First-principles data

Formula; System; Functional; Remark; Result
clean Si(001)-2×1, strained by −3.0% in its plane; "reaction SiH2Cl2(g) → SiH2Cl* + Cl* (dissociative adsorption; the two halves go to the two atoms of one dimer) at whichever two nearby dimer atoms give the lowest path (bare Si and bare Si), 2.22 nm² cell"; r²SCAN+rVV10; not checked against measurements; "energy of adsorption before reaction, with negative values for bound states -0.46 eV; product energy referenced to the separated reactants -2.28 eV"
alpha-cristobalite SiO2 (101) surface, single silanol coverage 4.9 /nm²; "reaction O-SiH3* + H2O2 → O-SiH2(OOH)* + H2 (co-reactant's ligand exchange; following O-H* + SiH3(NiPr2) → O-SiH3* + HNiPr2; the grafted Si is bonded to one O of the surface), 1.63 nm² simulation cell"; r²SCAN+rVV10; not checked against measurements; "energy of adsorption before reaction, with negative values for bound states -0.73 eV; energy of reaction between isolated reactants and isolated products -1.07 eV; overall reaction energy at the best site found, separated reactants to separated products -1.32 eV; E(adsorbed products) − E(separated reactants), before desorption -1.15 eV; desorption energy E_des (gaseous product) 0.09 eV"